{"formula": "Y2CoGa8", "sg": "P4/mmm", "case": "(110) in-plane biaxial strain of +0.8%", "xc": "DFT-LDA", "perpendicular strain ε⊥ along the (110) normal [%]": -0.478}
{"formula": "HfTa3O8", "sg": "C2/m", "xc": "DFT (PBE)", "N(E) within ~0.4 eV of EF [states/eV per atom]": 0.434}